Computed values

Compound  Case  Functional  Remark  Result
clean β-Ga2O3(010)  ordered monolayer of the thiol C18H38S (R-SH → RS* + H*, R = octadecyl, H* on a surface anion), packing density 2.91 molecules/nm², 2 per supercell  rev-vdW-DF2  this kind of calculation missed its lab check; such changes were mostly too negative  change in work function on coating (the step in the vacuum level, with no band bending) -1.07 eV
bare Ni(111)  ordered monolayer of the phosphonic acid C8H19O3P (R-PO(OH)2 → RPO3* + H2, R = octyl), 4.81 molecules per nm², 1 per cell  rev-vdW-DF2  this kind of calculation missed its lab check; such changes were mostly too negative  change in work function on coating -1.24 eV
(111) face of bare platinum  ordered monolayer of the carboxylic acid C3H6O2 (R-COOH → RCOO* + ½ H2, R = ethyl), packing density 4.28 molecules/nm², 2 per supercell  BEEF-vdW on rev-vdW-DF2 geometries  this kind of calculation missed its lab check; such changes were mostly too negative  change in work function on coating -1.84 eV
(111) face of bare iridium  ordered monolayer of the alcohol C4H10O (R-OH → RO* + ½ H2, R = butyl), packing density 4.49 molecules/nm², 2 per supercell  BEEF-vdW on rev-vdW-DF2 geometries  this kind of calculation missed its lab check; such changes were mostly too negative  change in work function on coating -1.07 eV
adsorbate-free anatase TiO2(101)  ordered monolayer of the carboxylic acid C8H8O2 (R-COOH → RCOO* + H*, R = benzyl, H* on a surface anion), packing density 2.58 molecules/nm², 1 per supercell  optB88-vdW on rev-vdW-DF2 geometries  this kind of calculation missed its lab check; such changes were mostly too negative  change in work function on coating (the step in the vacuum level, with no band bending) -1.29 eV
bare w-ZnO(10-10)  ordered monolayer of the alcohol C8H18O (R-OH → RO* + H*, R = octyl, H* on a surface anion), packing density 4.47 molecules/nm², 3 per supercell  r2SCAN+rVV10 on rev-vdW-DF2 geometries  this kind of calculation missed its lab check; such changes were mostly too negative; protons moved, so the layer isn't quite the equation's product  change in work function on coating (the step in the vacuum level, with no band bending) -0.95 eV
(111) face of bare silver  ordered monolayer of the phosphonic acid C6H6F9O3P (R-PO(OH)2 → RPO3H* + ½ H2, R = 1H,1H,2H,2H-perfluorohexyl), packing density 2.78 molecules/nm², 1 per supercell  BEEF-vdW on rev-vdW-DF2 geometries  this kind of calculation missed its lab check; such changes were mostly too negative  change in work function on coating 1.24 eV
bare tetragonal SrTiO3(001), TiO2-ended  ordered monolayer of the phosphonic acid C18H39O3P (R-PO(OH)2 → RPO3H* + H*, R = octadecyl, H* on a surface anion), packing density 2.2 molecules/nm², 2 per supercell  r2SCAN+rVV10 on rev-vdW-DF2 geometries  this kind of calculation missed its lab check; such changes were mostly too negative  change in work function on coating (the step in the vacuum level, with no band bending) -0.57 eV
unfunctionalized MgO(100)  ordered monolayer of the thiol C6H6S (R-SH → RS* + H*, R = phenyl, H* on a surface anion), packing density 4.55 molecules/nm², 2 per supercell  rev-vdW-DF2  this kind of calculation missed its lab check; such changes were mostly too negative; protons moved, so the layer isn't quite the equation's product  change in work function on coating (the step in the vacuum level, with no band bending) 0.48 eV
4H-SiC (0001) bearing a single OH on each uppermost Si atom  ordered monolayer of the aminosilane C15H35NOSi (O-H* + R-SiMe2(NMe2) → O-SiMe2R* + HNMe2, R = 11-hydroxyundecyl), packing density 2.04 molecules/nm², 1 per supercell  r2SCAN+rVV10 on rev-vdW-DF2 geometries  this kind of calculation missed its lab check; on the hexagonally stacked one of this polytype's two terraces; such changes were mostly too negative; the uncoated slab has two close forms, which differ in work function; the reference surface relaxed to a lower form  change in work function on coating (the step in the vacuum level, with no band bending) 0.18 eV
bare Rh(111)  ordered monolayer of the thiol C2H6S (R-SH → RS* + ½ H2, R = ethyl), 4.02 molecules per nm², 1 per cell  BEEF-vdW on rev-vdW-DF2 geometries  this kind of calculation missed its lab check; such changes were mostly too negative  change in work function on coating -1.41 eV
(110) face of bare tantalum  ordered monolayer of the sulfonic acid C18H38O3S (R-SO3H → RSO3* + ½ H2, R = octadecyl), packing density 4.35 molecules/nm², 1 per supercell  r2SCAN+rVV10 on rev-vdW-DF2 geometries  this kind of calculation missed its lab check; such changes were mostly too negative  change in work function on coating -3.69 eV